Compound; Symmetry; System; Functional; Remark; Lowest eigenvalue of the saddle-point elastic dipole tensor relative to the orientation-averaged ground state (positive for lattice expansion) [eV]; Intermediate principal value of the saddle-point elastic dipole tensor relative to the orientation-averaged ground state (positive = expansive) [eV]; Highest principal value of the activation elastic dipole tensor (saddle point minus orientation-averaged ground state, positive for expansion) [eV]
cubic Sc2O3; No. 206; Ag_{i} migration, path: the lowest for long-range travel, charge +1; GGA-PBEsol; "a rival form or path lies close; not checked against measurements"; -1.6; 5.3; 8.9